DFT results

Ir₂LaGe (I4₁/amd, tetragonal); DFT-r2SCAN; electric field gradient V_zz at La: -4.99 ×10²¹ V/m²; asymmetry parameter of the electric field gradient at La: 0.99; absolute value of the nuclear quadrupole coupling constant of lanthanum: 24.9 MHz; max. NQR freq. (La): 4.77 MHz; electric field gradient V_zz at Ge: -4.79 ×10²¹ V/m²; asymmetry parameter of the electric field gradient at Ge: 0.22
Sc₈C₃O₃N (R-3m, rhombohedral); DFT-r2SCAN; electric field gradient V_zz at N: 0.66 ×10²¹ V/m²; asymmetry parameter of the electric field gradient at N: 0.00; absolute value of the nuclear quadrupole coupling constant of nitrogen: 0.327 MHz; max. NQR freq. (N): 0.245 MHz
CuSc₄C₂Sb (P-6m2, hexagonal); DFT-r2SCAN; electric field gradient V_zz at Cu: 1.79 ×10²¹ V/m²; asymmetry parameter of the electric field gradient at Cu: 0.00; absolute value of the nuclear quadrupole coupling constant of copper: 9.54 MHz; max. NQR freq. (Cu): 4.77 MHz; electric field gradient V_zz at C: 0.61 ×10²¹ V/m²; asymmetry parameter of the electric field gradient at C: 0.00
BaPb2O2Te (P21/m); r2SCAN+rVV10; electric field gradient V_zz at Ba: 5.67 ×10²¹ V/m²; asymmetry parameter of the electric field gradient at Ba: 0.02; absolute value of the nuclear quadrupole coupling constant of barium: 32.4 MHz; max. NQR freq. (Ba): 16.2 MHz; electric field gradient V_zz at O: 6.05 ×10²¹ V/m²; asymmetry parameter of the electric field gradient at O: 0.73
Bi₂AuSe (R-3m, rhombohedral); r2SCAN+rVV10; electric field gradient V_zz at Bi: 8.73 ×10²¹ V/m²; asymmetry parameter of the electric field gradient at Bi: 0.00; absolute value of the nuclear quadrupole coupling constant of bismuth: 89.1 MHz; max. NQR freq. (Bi): 14.9 MHz; electric field gradient V_zz at Se: 7.73 ×10²¹ V/m²; asymmetry parameter of the electric field gradient at Se: 0.00
NpCsTeSe (R3m, rhombohedral); r2SCAN+rVV10; electric field gradient V_zz at Cs: -10.9 ×10²¹ V/m²; asymmetry parameter of the electric field gradient at Cs: 0.01; absolute value of the nuclear quadrupole coupling constant of cesium: 0.907 MHz; max. NQR freq. (Cs): 0.194 MHz; electric field gradient V_zz at Te: 2.47 ×10²¹ V/m²; asymmetry parameter of the electric field gradient at Te: 0.43
Cs₂NaCo(CN)₆ (dicesium sodium hexacyanocobaltate) (P2₁/c, monoclinic); DFT-r2SCAN; electric field gradient V_zz at Cs: -2.55 ×10²¹ V/m²; asymmetry parameter of the electric field gradient at Cs: 0.94; absolute value of the nuclear quadrupole coupling constant of cesium: 0.211 MHz; max. NQR freq. (Cs): 0.041 MHz; electric field gradient V_zz at Na: -0.172 ×10²¹ V/m²; asymmetry parameter of the electric field gradient at Na: 0.51
AcLaTl₂S₄ (P2/m, monoclinic); r2SCAN+rVV10; electric field gradient V_zz at La: 5.49 ×10²¹ V/m²; asymmetry parameter of the electric field gradient at La: 0.14; absolute value of the nuclear quadrupole coupling constant of lanthanum: 27.3 MHz; max. NQR freq. (La): 5.84 MHz; electric field gradient V_zz at Ac: 14.9 ×10²¹ V/m²; asymmetry parameter of the electric field gradient at Ac: 0.24
Co₂CaGeN (Cmcm, orthorhombic); DFT-r2SCAN; electric field gradient V_zz at Ca: -1.29 ×10²¹ V/m²; asymmetry parameter of the electric field gradient at Ca: 0.68; absolute value of the nuclear quadrupole coupling constant of calcium: 1.27 MHz; max. NQR freq. (Ca): 0.259 MHz; electric field gradient V_zz at Co: 5.67 ×10²¹ V/m²; asymmetry parameter of the electric field gradient at Co: 0.27
Ir₂TiMg₂ (Cmmm, orthorhombic); DFT-r2SCAN; electric field gradient V_zz at Mg: 1.01 ×10²¹ V/m²; asymmetry parameter of the electric field gradient at Mg: 0.56; absolute value of the nuclear quadrupole coupling constant of magnesium: 4.88 MHz; max. NQR freq. (Mg): 1.39 MHz; electric field gradient V_zz at Ti: 0.47 ×10²¹ V/m²; asymmetry parameter of the electric field gradient at Ti: 0.51
SnCaFr₂Cl₆ (Fm-3m, cubic); r2SCAN+rVV10; electric field gradient V_zz at Fr: 0.00 ×10²¹ V/m²; electric field gradient V_zz at Ca: 0.00 ×10²¹ V/m²; electric field gradient V_zz at Sn: 0.00 ×10²¹ V/m²; electric field gradient V_zz at Cl: 6.01 ×10²¹ V/m²; asymmetry parameter of the electric field gradient at Cl: 0.00; absolute value of the nuclear quadrupole coupling constant of chlorine: 11.9 MHz
CuKRbF₆ (P312, trigonal); DFT-r2SCAN; electric field gradient V_zz at F: 27.0 ×10²¹ V/m²; asymmetry parameter of the electric field gradient at F: 0.04